First-principles data

O at the grain boundary of a Σ7 (321)[-111] symmetric tilt bicrystal of bcc Mo, interstitial occupancy, solute areal density of 5.38×10¹⁴ cm⁻² by r²SCAN → shortest O-Mo contact 2.08 Å, Bader partial charge on the O solute -1.20 e, expansion normal to the boundary relative to the clean boundary 0.21 Å
elemental silicon (Si), Ag<sub>Si</sub> center, spin magnetic moments of 1 and 2 μB in charge states 0 and -1, respectively by HSE06 (remark: the spin is unsure; such barriers missed their lab check, and real ones can be far lower) → non-radiative electron-capture barrier by Marcus theory, starting from charge state 0 0.36 eV
amorphous SiO2 with 4.1 OH per nm², carrying the product of O-H* + RuCp2 → O-Ru(C5H5)* + CpH, H2 adsorbed, surface cell area 1.45 nm² by rev-vdW-DF2//r2SCAN+rVV10 (remark: not checked against measurements; one patch of a glass that a learned potential made; the precursor's own reaction is doubtful; the slab has a lower form) → non-dissociative adsorption energy (negative if bound) -0.32 eV
Si dangling bond with three Si back-bonds in the near-interface region of Si(001) covered by SiO<sub>2</sub>, model 3, 0.8 Å into the Si from interface 2, total charge +1, reaction: Si-H + H on an anion → bare Si + H2 by HISS (remark: one path at one site in one model; the H2 is bound to the site; the same calculation in HSE06 missed its lab check) → energy of the transition state with respect to a lone neutral dangling bond, a free H<sub>2</sub> molecule and a hole at the Si VBM 0.26 eV, final-state energy minus the summed energies of the lone neutral dangling bond, gas-phase H<sub>2</sub> and a hole at the Si valence band edge -0.05 eV